1. thermal ALD of ruthenium on Ru(0001) with RuCl4 as the precursor, followed by NH3 and then H2, doses: 10 Pa for 2 s then 100 Pa for 10 s then 100 Pa for 10 s, with 5 s purges: a mean-field microkinetic model on optB88-vdW//rev-vdW-DF2 (worse than guessing on published processes) (remark: this model missed its lab check; self-limited growth) net number of Ru atoms deposited per unit area per cycle at 200 °C 2.1 atoms/nm²